{"formula": "monoclinic ordered BeSb0.5P1.5", "sg": "Cc, No. 9", "xc": "the learned potential PET-MAD, at its own relaxed structure and not DFT's", "equilibrium volume predicted by a machine-learned interatomic potential [Å3/atom]": 18.30, "formation energy ΔE_f with structures relaxed and evaluated by a machine-learned interatomic potential [eV atom⁻¹]": -0.206, "ML-potential decomposition energy (negative if stable, all structures relaxed with the same potential) [meV atom⁻¹]": 114}
{"formula": "CaSi2Sb", "sg": "C2/m", "xc": "r2SCAN meta-GGA", "average volume per atom [Å3/atom]": 25.9}